Calculated properties

r2SCAN+rVV10 gives a free-standing (101) film of 6 cation layers cut from anatase (I41/amd) TiO2 (2×1 cell, bare, doped with 2 Y for Ti and 1 O vacancy per 39 Å² cell, dopants in the second cation layer) (remark: this method missed its lab check) a ΔE<sub>seg</sub> of Y from the middle of the slab (favorable if < 0) of -0.210 eV per Y.